Computed values

Task: estimate the r2SCAN result for Na2Mn2As2O [I4/mmm].
Answer: nearest neighbours (Mn–O) 2.06 Å, nearest neighbours (Na–O) 2.49 Å and nearest neighbours (Mn–As) 2.65 Å

Q: What does r2SCAN give for LiLa2IrO6 [P21/c]?
A: The nearest neighbours (Ir–O) is 1.93 Å, the nearest neighbours (Li–O) is 2.07 Å and the nearest neighbours (La–O) is 2.41 Å.

Task: estimate the r2SCAN result for SrLaReN4 [P21/m].
Answer: nearest neighbours (Re–N) 1.80 Å, nearest neighbours (La–N) 2.47 Å and nearest neighbours (Sr–N) 2.66 Å

Task: estimate the r2SCAN+rVV10 result for Sr3CeTh2As6 [C2/m, no. 12].
Answer: nearest neighbours (Ce–As) 2.95 Å, nearest neighbours (Th–As) 2.98 Å and nearest neighbours (Sr–As) 3.17 Å

Q: What does r2SCAN+rVV10 give for Sr3Ga2Sb4 [C2/c]?
A: The nearest neighbours (Ga–Sb) is 2.65 Å and the nearest neighbours (Sr–Sb) is 3.24 Å.

Q: What does r2SCAN give for Fe2CoAuN [P4/mmm, no. 123]?
A: The nearest neighbours (Fe–N) is 1.93 Å, the nearest neighbours (Co–N) is 1.94 Å and the nearest neighbours (Co–Au) is 2.73 Å.

Q: What does r2SCAN+rVV10 give for (NH4)3KCu2Cl8·4H2O [P-4, no. 81]?
A: The nearest neighbours (O–H) is 0.98 Å, the nearest neighbours (N–H) is 1.03 Å, the nearest neighbours (Cu–O) is 1.94 Å, the nearest neighbours (H–Cl) is 2.11 Å, the nearest neighbours (Cu–Cl) is 2.27 Å and the nearest neighbours (K–Cl) is 3.27 Å.

Q: What does r2SCAN+rVV10 give for Y4SnSe2S [Imma]?
A: The nearest neighbours (Y–S) is 2.84 Å, the nearest neighbours (Y–Se) is 2.88 Å and the nearest neighbours (Y–Sn) is 2.94 Å.

Task: estimate the r2SCAN result for Sr2Ir12Si7 [P-6, no. 174].
Answer: nearest neighbours (Ir–Si) 2.28 Å and nearest neighbours (Sr–Si) 3.06 Å

Q: What does r2SCAN give for AgCd2(PO4)2 [P-1]?
A: The nearest neighbours (P–O) is 1.52 Å, the nearest neighbours (Ag–O) is 2.12 Å and the nearest neighbours (Cd–O) is 2.23 Å.

Task: estimate the r2SCAN result for Cs2PtF5 [P4/mmm, no. 123].
Answer: nearest neighbours (Pt–F) 1.98 Å and nearest neighbours (Cs–F) 3.17 Å

Q: What does r2SCAN+U+rVV10 give for vacancy-ordered double perovskite Cs2WCl6 [Fm-3m]?
A: The nearest neighbours (W–Cl) is 2.40 Å and the nearest neighbours (Cs–Cl) is 3.61 Å.

Task: estimate the r2SCAN result for MgTi4Ir5 [P4/mmm].
Answer: nearest neighbours (Ti–Ir) 2.58 Å and nearest neighbours (Mg–Ir) 2.76 Å

Task: estimate the r2SCAN result for LiPrGe2 [Pnma, no. 62].
Answer: nearest neighbours (Ge–Ge) 2.52 Å, nearest neighbours (Li–Ge) 2.59 Å and nearest neighbours (Pr–Ge) 3.11 Å

Q: What does r2SCAN+rVV10 give for Y6C2I7 [C2/m]?
A: The nearest neighbours (Y–C) is 2.37 Å and the nearest neighbours (Y–I) is 2.98 Å.

Q: What does r2SCAN give for La3Au2 [I4/mmm]?
A: The nearest neighbours (La–Au) is 3.20 Å.

Q: What does r2SCAN+rVV10 give for C8H12CuN2O8S2 [P21/c, no. 14]?
A: The nearest neighbours (H–O) is 0.98 Å, the nearest neighbours (H–C) is 1.08 Å, the nearest neighbours (C–O) is 1.25 Å, the nearest neighbours (N–C) is 1.31 Å, the nearest neighbours (C–C) is 1.36 Å and the nearest neighbours (C–S) is 1.70 Å.

Task: estimate the r2SCAN+rVV10 result for RbCu3Se2 [P-3m1, no. 164].
Answer: nearest neighbours (Cu–Se) 2.29 Å and nearest neighbours (Rb–Se) 3.41 Å

Task: estimate the r2SCAN+rVV10 result for CaAu2BiSb [P21/m, no. 11].
Answer: nearest neighbours (Au–Sb) 2.65 Å, nearest neighbours (Au–Bi) 2.75 Å and nearest neighbours (Ca–Au) 2.98 Å

Q: What does r2SCAN give for TlGaSi3O8 [P-1]?
A: The nearest neighbours (Si–O) is 1.60 Å, the nearest neighbours (Ga–O) is 1.81 Å and the nearest neighbours (Tl–O) is 2.87 Å.

Task: estimate the r2SCAN+rVV10 result for BaY4Te6 [Cmcm, no. 63].
Answer: nearest neighbours (Y–Te) 2.99 Å and nearest neighbours (Ba–Te) 3.40 Å

Q: What does r2SCAN+U give for TlNiTc2O8 [C2/m, no. 12]?
A: The nearest neighbours (Tc–O) is 1.72 Å, the nearest neighbours (Ni–O) is 2.00 Å and the nearest neighbours (Tl–O) is 2.87 Å.

Task: estimate the r2SCAN+rVV10 result for Cu2VSe4 [P-42m, no. 111].
Answer: nearest neighbours (V–Se) 2.30 Å and nearest neighbours (Cu–Se) 2.38 Å

Q: What does r2SCAN+rVV10 give for Cd(C2H6OS)2(SCN)2 [P-1, no. 2]?
A: The nearest neighbours (H–C) is 1.09 Å, the nearest neighbours (N–C) is 1.17 Å, the nearest neighbours (O–S) is 1.53 Å, the nearest neighbours (C–S) is 1.63 Å and the nearest neighbours (N–Cd) is 2.27 Å.